Calculated properties

Formula & Space group & System & Functional & Remark & Energy of formation [eV] \\
\hline
V4Mo3 & R-3m & neutral V vacancy (site 2 of 2), 28-atom cell, V-rich & r2SCAN+D3(BJ) & - & 3.81 \\
GaCrB2O6 & R-3 & neutral Ga monovacancy (V_Ga), pure-element reservoirs, 40-atom supercell & GGA-PBEsol & - & 5.68 \\
Ca2LaCu4Si4 & Immm & neutral Cu vacancy (4-fold site), 33-atom cell, from the pure elements & HSE & doubtful: it includes the strain energy of another functional's geometry & 1.37 \\
Pd9WMg2 & P4/mmm & neutral Mg monovacancy (V_Mg), pure-element reservoirs, 48-atom supercell & HSE & doubtful: it includes the strain energy of another functional's geometry & 3.72 \\
Hf3RhCoCuAl3 & P-6 & neutral Hf vacancy, 27-atom cell, from the pure elements & GGA-PBEsol & - & 3.58 \\
PdPtBa4Br2 & P2/m & neutral Ba monovacancy (V_Ba) (next to 3 Br, 1 Pd and 2 Pt), pure-element reservoirs, 32-atom supercell & PET-MAD-S 1.6 (machine-learned potential) & - & 2.01 \\
Al3Cu2NiY3 & P31m & neutral Cu self-interstitial (Cu_i), pure-element reservoirs, 27-atom supercell & r2SCAN+SOC & doubtful: it includes the strain energy of another functional's geometry & 1.46 \\
In3CuAs2Se2 & P-4m2 & neutral As on the Cu site (As_Cu), pure-element reservoirs, 32-atom supercell & PET-OMat-S (machine-learned potential) & - & 1.94 \\
NiPtW6 & P4/mmm & neutral Ni on the Pt site (Ni_Pt), pure-element reservoirs, 32-atom supercell & r²SCAN & - & 0.92 \\
WNb4TiC4 & P-1 & neutral Nb monovacancy (V_Nb) (site 1 of 2), pure-element reservoirs, 30-atom supercell & HSE & doubtful: it includes the strain energy of another functional's geometry & 4.75 \\
W7Nb & R-3m & neutral Nb on the W site (Nb_W) (site 2 of 3), Nb-rich case, periodic cell with 32 atoms & PET-OMAD-S (machine-learned potential) & - & -0.16 \\
MgY3Ag4 & P4/mmm & neutral Y vacancy (site 1 of 3), 32-atom cell, from the pure elements & HSE & doubtful: it includes the strain energy of another functional's geometry & 1.81 \\
Ni4PtSc5 & P4/mmm & neutral Pt on the Sc site (Pt_Sc) (site 2 of 3), pure-element reservoirs, 40-atom supercell & SCAN+rVV10 & doubtful: it includes the strain energy of another functional's geometry & 0.07 \\
Rh5NiIn6 & P2/m & neutral In vacancy (next to 6 In, 1 Ni and 7 Rh), 24-atom cell, from the pure elements & MACE-MPA-0 (machine-learned potential) & doubtful & 2.00 \\
Cu2Ag3 & R-3m & neutral Cu monovacancy (V_Cu), Ag-rich case, periodic cell with 35 atoms & r2SCAN+rVV10 & - & 1.23 \\
Ga2CdSiO6 & P-3m1 & neutral Si on the Ga site (Si_Ga), pure-element reservoirs, 40-atom supercell & MACE-MPA-0 (machine-learned potential) & - & -2.12 \\
AlHfC2 & P4/mmm & neutral Al on the Hf site (Al_Hf), pure-element reservoirs, 32-atom supercell & LDA & doubtful: it includes the strain energy of another functional's geometry & 2.92 \\
AlMgCa & C2/m & neutral Mg on the Al site (Mg_Al), pure-element reservoirs, 36-atom supercell & GGA-PBEsol & - & 0.31 \\
In3Sc4YN8 & Pm & neutral Y on the In site (Y_In) (site 2 of 3), pure-element reservoirs, 32-atom supercell & PET-OMat-S (machine-learned potential) & - & -4.15 \\
Ga5Rh2 & P-1 & neutral Rh monovacancy (V_Rh), Ga-rich case, periodic cell with 28 atoms & r2SCAN+SOC & doubtful: it includes the strain energy of another functional's geometry & 0.57 \\
InY4S2 & P21/m & neutral S self-interstitial (S_i), pure-element reservoirs, 28-atom supercell & HSE & doubtful: it includes the strain energy of another functional's geometry & -2.05 \\
Al3Ga2PdMg3 & P31m & neutral Al monovacancy (V_Al), pure-element reservoirs, 27-atom supercell & r²SCAN & - & 1.51 \\
Ge3Si7C2 & Cm & neutral Si monovacancy (V_Si) (site 4 of 7), pure-element reservoirs, 36-atom supercell & r2SCAN+rVV10 & doubtful: it includes the strain energy of another functional's geometry & 3.05 \\
NbK2Cl6 & P4/mnc & neutral Nb monovacancy (V_Nb), pure-element reservoirs, 36-atom supercell & SevenNet-l3i5 (machine-learned potential) & - & 5.10 \\
AlFe8Nb2Ta & P3m1 & neutral Nb monovacancy (V_Nb) (next to 3 Al, 12 Fe and 1 Ta), pure-element reservoirs, 36-atom supercell & GGA-PBEsol & - & 3.64 \\
MoTi3C4 & R-3m & neutral C monovacancy (V_C) (next to 6 Ti), pure-element reservoirs, 32-atom supercell & MACE-MPA-0 (machine-learned potential) & - & 0.48 \\
Zn4MoTi5 & P4/mmm & neutral Ti monovacancy (V_Ti) (site 3 of 3), pure-element reservoirs, 40-atom supercell & r2SCAN+rVV10+SOC & doubtful: it includes the strain energy of another functional's geometry & 3.54 \\
Zn6CdMgO8 & P3m1 & neutral O monovacancy (V_O) (site 4 of 4), pure-element reservoirs, 32-atom supercell & MACE-MPA-0 (machine-learned potential) & - & 3.83 \\
InGa2Te4 & I-4 & neutral Ga vacancy, 35-atom cell, from the pure elements & HSE & doubtful: it includes the strain energy of another functional's geometry & -1.84 \\
Sn12AuPd6 & R-3 & neutral Au on the Sn site (Au_Sn) (4-fold site), pure-element reservoirs, 38-atom supercell & MACE-MPA-0 (machine-learned potential) & - & 0.55 \\
Al3In3As2Sb4 & Cm & neutral Al monovacancy (V_Al) (next to 2 As and 2 Sb), pure-element reservoirs, 36-atom supercell & HSE & doubtful: it includes the strain energy of another functional's geometry & 3.04 \\
Ga3In5Se4S4 & P3m1 & neutral In monovacancy (V_In) (site 1 of 5), pure-element reservoirs, 48-atom supercell & SOGGA & doubtful: it includes the strain energy of another functional's geometry & 2.28 \\